Simulation summary

r2SCAN meta-GGA run on BiCaO3 [R3, No. 146] finished: cv at 298 K = 0.348 J g⁻¹ K⁻¹